Computed values

crystal, symmetry, method, σ_abs/V for a small spherical nanoparticle in water at λ = 400–700 nm [μm²/μm³], σ_abs/V for a small spherical nanoparticle in water at λ = 700–1350 nm [μm²/μm³]
La5Ru2Pt, I4/mcm, r2SCAN meta-GGA, 14, 4.2